First-principles data

Formula	Space group	System	Method	V/N [Å³ per atom]
SnLa₂SrO₆	#146	under biaxial strain of +1% in the (0001) plane	DFT-HSE06	15.9